Calculated properties

Crystal	Symmetry	Case	Functional	Calculated band-gap energy [eV]
NbMoWPt₂Si₆	Cm, monoclinic	-	HSE12s	0.00
SrSiV₂O₈	P3̄, trigonal	-	DFT-HSE06	4.63
CrPt7	P-1	-	PBEsol+DMFT	0.00
CsLiPbSe2	-	(001) film, about 10 Å thick (on the ordered crystal's own axes), with Tl for the outermost Cs	LDA (VWN)	1.02